bilayer WS$_2$ (0° twist, sliding from AbA BcB to AbA CaC), biaxial strain of -1%, stacking sequence read from the bottom up, capital letters denote anions
functional: optB86b-vdW
remark: not checked against measurements
unit-cell parameter frozen at the single-layer value for the imposed strain: 3.137 Å
change in the vacuum-to-vacuum electric potential difference, top minus bottom: 107.5 mV
switchable P_2D (half the absolute change in vertical dipole per area): 0.476 pC/m
2D elastic stiffness constant C$_{11}$ of the monolayer: 162.9 N/m
2D elastic stiffness constant C$_{12}$ of the monolayer: 33.5 N/m

5-layer stack of MoS2 in AbA BcB CbC BaB AcA stacking, stacking sequence read from the bottom up, capital letters denote anions
functional: DFT (LDA)
remark: not checked against measurements
in-plane lattice constant held at the single-layer value: 3.120 Å
potential step ΔV (upper minus lower vacuum): -250.3 mV
out-of-plane 2D polarization (positive upward): -2.216 pC/m

5-layer stack of BN in Ab Ca Ab Ca Ab stacking, stacking sequence read from the bottom up, capital letters denote anions
functional: DFT (LDA)
remark: not checked against measurements
in-plane lattice constant held at the single-layer value: 2.489 Å
potential step ΔV (upper minus lower vacuum): 0.0 mV
out-of-plane 2D polarization (positive upward): 0.000 pC/m